[DD-PBE0 on HSE06 geometries] MgO (Fm-3m), sodium-on-magnesium substitution next to a magnesium-site vacancy, charge state 0, total spin 3/2, point group approx. Cs: net spin on all the Mg atoms = -0.03 electrons, net spin on all the Na atoms = 0.00 electrons, net spin on all the O atoms = 3.03 electrons